r2SCAN meta-GGA run on ordered Hg0.2Cd0.8O (I4/m, No. 87) finished: particle elongation (Gibbs–Wulff construction) = 1.05, flatness of the equilibrium crystal shape = 1, weighted surface energy of the Wulff shape = 0.64 J/m^2, formation energy E_f of 5 nm NPs = -0.972 eV per atom, sphericity of the Wulff shape = 0.81, area fraction of {001} facets in the Wulff shape = 31 %
r2SCAN meta-GGA run on Y12Co4H (P1, No. 1) finished: mean atomic volume = 25.1 Å³/atom